Simulation summary

At the r2SCAN level, Fr2SrF4 (I4/mmm) shows an electron eff. mass (ab plane) of 0.40 m0 and an effective mass of electrons along the crystallographic c axis of 0.46 m0.

According to r2SCAN, YMnCuGe2 (I-4m2) has a real part of the dielectric function at 633 nm of 3.1 and an Im(ε) at 633 nm of 17.

According to r2SCAN, BaSr3Al8 (P3m1) has a Vzz(Ba) of 2.12 ×10²¹ V/m², an electric field gradient asymmetry η at the barium nucleus of 0.00, a magnitude of CQ(Ba) of 12.1 MHz and a max. NQR freq. (Ba) of 6.05 MHz.

At the HSE06 level, Ge3TeSe2 (Cmc21) shows a computed band gap of 0.72 eV.

According to r2SCAN, Ce2Co15Al2 (R-3m) has a modulus of rigidity of 51.6 GPa, a modulus of elasticity of 139 GPa, a Poisson ratio of 0.35, a mass density of 8.19 g/cm^3, an incompressibility K of 153 GPa and an AU of 0.91.

According to r2SCAN+U, Fe3Nb(PO4)6 (R3) has a number of 3d electrons per iron atom in filled states of 5.6, a centre of gravity of the occupied Fe 3d states with respect to the Fermi energy of -5.66 eV, a number of 4d electrons per niobium atom in filled states of 2.5, a centre of gravity of the occupied Nb 4d states with respect to the Fermi energy of -4.64 eV, a number of 3p electrons per phosphorus atom in filled states of 1.0 and a centre of gravity of the occupied P 3p states with respect to the Fermi energy of -4.99 eV.

At the r2SCAN+U+rVV10 level, NaMn2Cl5 (Cmcm) shows a heat of formation of -1.61 eV/atom.

According to r2SCAN, Ni3Rh (C2/m) has a volume per atom of 11.5 Å³/atom.